DFT results

MgCl2(10-14), reaction Mg* + 2 Cl* + 2 HNMe2(g) → Mg vacancy + Mg(NMe2)2(g) + 2 HCl(g) at a top Mg atom (originally bonded to 5 Cl), 1.56 nm² cell; RPBE//r2SCAN+rVV10 (remark: r2SCAN+rVV10 missed its lab check on which materials etch); overall reaction energy per atom removed: 5.21 eV
Cu_1/α-Al₂O₃(0001) (adatom on the bare support); rev-vdW-DF2 (remark: the same calculation in r2SCAN+rVV10 missed its lab check on barriers); hopping diffusion barrier in the easiest direction: 0.202 eV
self-trapped holes (a peroxide at charge +2) in amorphous In-Zn oxide (In:Zn = 1:2), on atoms within a few Å of an O site at the top of the valence band, originally bonded to Zn at 1.93 Å, Zn at 1.97 Å, Zn at 2.00 Å, Zn at 2.03 Å; DD-PBE0 (remark: a learned potential made the glass; not checked against measurements, and a related check on crystals missed; one site in one model); transition level below conduction band (+2/0): 1.97 eV; transition level above valence band (+2/0): 0.95 eV
Cl-covered Si(001)-2×1 with rebonded SB steps, reaction SiH4(g) + Cl* → H* + SiH3Cl(g) (exchange with a surface group; the two bonds swap partners) at a surface Si atom that is rebonded to a step, 4.73 nm² cell; r2SCAN+rVV10 (remark: not checked against measurements); activation barrier (from the adsorbed state): 1.65 eV; transition-state energy (relative to the separated reactants): 1.40 eV; reverse barrier (from the adsorbed products): 1.47 eV; overall barrier (largest rise from any state to a later one, desorption included): 1.65 eV
gas-phase electron-impact dissociative ionization SiHF₂I + e⁻ → H⁺ + SiF₂I + 2e⁻; ωB97M-V//ωB97X-D3(BJ) (remark: not checked against measurements); thermochemical threshold energy at 0 K: 17.42 eV
solid W(C8H10NO)2O2 (C8H10NO has SMILES CC(C)([O-])c1ccccn1), molecular crystal, space group Pbca, 8 formula units per primitive cell; r2SCAN+rVV10//rev-vdW-DF2 (remark: the same calculation in rev-vdW-DF2 missed its lab check on differences between like compounds); static sublimation energy (no vibrations): 183.7 kJ/mol; sublimation enthalpy at 298 K (estimated as the static energy minus 2RT): 178.8 kJ/mol
Ni-Al compound NiAl [Pm3̄m], Na-for-Al substitution, rich limits set by the pure elements or spontaneous vacancies, ignoring other compounds; r2SCAN (remark: not checked against measurements); solution energy (Ni-rich, Na from bulk Na): 1.72 eV; solution energy (Al-rich, Na from bulk Na): 2.78 eV
lanthanum silver silicide (LaAg₂Si₂) [I4/mmm], r2SCAN structure; PBEsol + Boltzmann transport with a constant relaxation time (remark: the same calculation in r2SCAN missed its lab check on Hall coefficients for a constant mean free path); ordinary weak-field Hall coefficient at 295 K (negative if electron-like) (field along a): 2.28 ×10⁻¹⁰ m³/C; ordinary weak-field Hall coefficient at 295 K (negative if electron-like) (field along c): 0.406 ×10⁻¹⁰ m³/C; ordinary weak-field Hall coefficient at 295 K (negative if electron-like) (averaged over directions): 1.66 ×10⁻¹⁰ m³/C
excess Nb atom in non-crystalline Ta₃₆Si₁₄N₅₀, relaxed from the largest voids, mean over sites; r2SCAN (remark: a learned potential made the glass); Bader charge of Nb (at rest): 1.43 e; Bader volume of Nb (at rest): 13.9 Å³; magnetic moment of Nb (at rest): 0.0 μB; distance from Nb to its nearest atom (at rest): 2.07 Å
pseudomorphic Rh film on Nb(110); r2SCAN+rVV10; lower principal misfit strain (positive if stretched) (against its own fcc (111)): 0.4 %; higher principal misfit strain (positive if stretched) (against its own fcc (111)): 23.0 %; biaxial misfit strain (positive if stretched) (against bcc (110) at the same volume per atom): 9.5 %
pristine p(2×2)-reconstructed Ge(100) with buckled dimers, surface Ge atom (bonded to 3 Ge, and to Cl of the adsorbate; 0.5 Å below the adsorbate-free surface's top heavy atom) beside the adsorbed product of the step MoO2Cl2 → MoO2Cl* + Cl*, coverage 0.78 per nm²; r2SCAN+rVV10 (remark: the product may have lower forms); shortest bond length Ge-Ge: 2.46 Å; longest bond length Ge-Ge: 2.53 Å; bond length Ge-Cl (to the adsorbate): 2.19 Å
gaseous Ru(allyl)Br⁺, quartet, cation of: (allyl)bromoruthenium; ωB97X-D3(BJ) (remark: a ground state's spin is unsure); Hirshfeld charge on the Ru atom: 0.68 e; Hirshfeld charge on the allyl ligand: 0.37 e; Hirshfeld charge on the Br atom: -0.04 e; Hirshfeld spin population on the Ru atom: 2.60; Hirshfeld spin population on the allyl ligand: 0.06; Hirshfeld spin population on the Br atom: 0.34